DFT results

We ran r²SCAN ΔSCF on a Zn atom (neighbours O at 1.90 and 1.96 Å; H at 1.55 Å; nearest metal Zn at 2.98 Å; 1.55 Å from the defect) at an O vacancy holding two H (charge 0; as two H on metals; the missing O was bonded to 3 In and 1 Ga; nearest metals Ga at 1.9 Å, In at 2.3 Å, In at 2.4 Å, In at 2.8 Å and Zn at 3.3 Å) in low-density non-crystalline InGaZnO<sub>4</sub> (mass density 5.53 g/cm³) (remark: not checked against measurements; a learned potential made the glass; includes a lasting rearrangement of the glass) and found that its Zn 2p chemical shift in binding energy, referenced to the average of all Zn sites in the defect-free film is 0.49 eV. We ran HSE06 ΔSCF on r²SCAN geometries on a Zn atom (neighbours O at 1.93, 1.93, 2.06 and 2.15 Å; nearest metal Ga at 3.09 Å; 2.27 Å from the defect) at an O vacancy (charge +2; the missing O was bonded to 3 Ga and 1 Zn; nearest metals Zn at 2.3 Å, Ga at 2.4 Å, Ga at 2.5 Å, Ga at 2.6 Å and Ga at 3.2 Å) in a-Ga-Zn-O (cation ratio Ga:Zn = 5:1) (remark: not checked against measurements; a learned potential made the glass; includes a lasting rearrangement of the glass; without the cell's charged background, about 0.2 eV higher per unit of positive charge) and found that its Zn 2p chemical shift in binding energy, referenced to the average of all Zn sites in the defect-free film is 0.60 eV. We ran LAK ΔSCF on r²SCAN geometries on a metal with a share of the trapped electrons at interstitial H (charge -1; with two electrons trapped on metals) in a-In-Zn-O (cation ratio In:Zn = 1:1) (remark: not checked against measurements; a learned potential made the glass; without the cell's charged background, about 0.2 eV higher per unit of positive charge; most sites may ionize in a larger cell; most sites include a lasting rearrangement of the glass; most sites are probably less stable than at charge +1) and found that its average Zn 2p binding energy shift for 13 sites occupied by Zn, with respect to the Zn average in the defect-free film is -0.13 eV, its ΔE<sub>B</sub>(Zn 2p) relative to the Zn average in the defect-free film (minimum of 13 Zn sites) is -0.47 eV and its E<sub>b</sub>(Zn 2p, highest of 13 Zn sites) − E<sub>b</sub>(Zn 2p, defect-free film mean) is 0.35 eV. When a Zn atom (neighbours O at 1.92, 1.95 and 1.97 Å; H at 1.81 Å; nearest metal Zn at 3.06 Å; 1.81 Å from the defect) at interstitial H (charge -1; as H on metal; nearest metals Zn at 1.8 Å, In at 1.9 Å, Zn at 2.3 Å, Zn at 2.9 Å and In at 3.5 Å) in a-In-Zn-O (cation ratio In:Zn = 2:1) is calculated with r²SCAN ΔSCF (remark: not checked against measurements; a learned potential made the glass; usually not the lowest form at this charge; without the cell's charged background, about 0.2 eV higher per unit of positive charge), the Zn 2p chemical shift in binding energy, referenced to the average of all Zn sites in the defect-free film is 0.35 eV.